Calculated properties

Pd$_{3}$Ti$_{5}$ (space group P4/mmm) | PET-OMat-S (machine-learned potential) | volume 16 Å³/atom
TiTaN$_{2}$ (space group P321) | HSEsol+SOC | volume 11 Å³/atom
InLi$_{2}$RbBr$_{5}$Cl (space group P1), at 1 GPa | HSE | calculated smallest direct gap 4.253 eV
AuSr$_{2}$P (space group R$\bar{3}$m) | M06-SX | mean electron mass 0.25 m_e
ordered Cd$_{0.25}$Zn$_{0.75}$O (space group R3m), at 3 GPa | GGA-PBEsol (remark: without LO-TO splitting) | top optical phonon 578 cm-1
In$_{2}$CuAgS$_{4}$ (space group I$\bar{4}$2m) | HISS | calculated smallest direct gap 1.726 eV | hole mass (harmonic mean over directions) 0.440 m_e
Cu2HgGeS2Te2 (space group C2), +2% biaxial strain in the (010) plane, other dimensions held | HISS | calculated smallest direct gap 1.109 eV | energy relative to the unstrained cell 7.594 meV/atom | mean in-plane stress, positive in tension 2.429 GPa
TiRhCu (space group C2/c), +1.5% biaxial strain in the (010) plane | r²SCAN | density of states within about 0.2 eV of the Fermi level 0.468 states/eV per atom | energy relative to the unstrained cell 6.502 meV/atom | mean in-plane stress, positive in tension 4.851 GPa
gallium monoxide (GaO) (space group Imm2), -0.5% uniaxial strain along [010] | LDA | volume 15 Å³/atom
AgRuSr$_{2}$N (space group P4/mmm) | PET-OMAD-S (machine-learned potential) | energy of formation -0.3 eV/atom
Ga$_{6}$Si$_{5}$ (space group R$\bar{3}$c) | r2SCAN+D3(BJ)-ATM | mean electron mass 0.18 m_e
ScYO$_{4}$ (space group Cm), at 3 GPa | r2SCAN+D3(BJ)-ATM | volume 11 Å³/atom